Simulation summary

Task: estimate the DFT (r2SCAN) result for silver atom replacing rhodium at the Σ3 [1-10](112) symmetric tilt grain boundary in RhAl of CsCl type (lowest-energy site, one solute atom per 0.87 nm²).
Answer: distance from the Ag solute to the nearest Al atom 2.61 Å, distance from the Ag solute to the nearest Rh atom 2.72 Å, Bader partial charge of the Ag impurity atom -0.97 e and V_Vor(Ag solute) 14.6 Å^3